Computed values

At the HSE06 on r2SCAN geometries level, a Ga atom (bonded to 4 O; 3.78 Å from the defect) at an O vacancy holding one H (charge +1; as H on metal; the missing O was bonded to 2 Ga and 1 Zn; nearest metals Ga at 1.8 Å, Zn at 2.1 Å, Ga at 2.8 Å, Zn at 2.9 Å and Ga at 3.2 Å) in amorphous Ga-Zn oxide (Ga:Zn = 1:1) (remark: such values missed their lab check; a learned potential made the glass) shows a nuclear quadrupole coupling constant C_Q of ⁷¹Ga of -6.4 MHz.
At the HSE06 on r2SCAN geometries level, a Ga atom (with a share of the trapped electrons; neighbours O at 1.92, 1.94 and 1.97 Å; nearest metal Ga at 2.48 Å; 1.56 Å from the defect) at an O vacancy with one H 2.9 Å away (charge -1; as H on metal; the missing O was bonded to 3 Ga; the metals nearest to the vacant site are Ga at 1.6 Å, Ga at 1.6 Å, Ga at 2.1 Å, Ga at 3.4 Å and Ga at 3.4 Å) in amorphous oxide of Ga and Zn in the atomic ratio 5:1 (remark: such values missed their lab check; a learned potential made the glass; metals trap two of the electrons) shows a nuclear quadrupole coupling constant C_Q of ⁷¹Ga of 29.8 MHz and a quadrupolar asymmetry parameter ηQ of 0.75.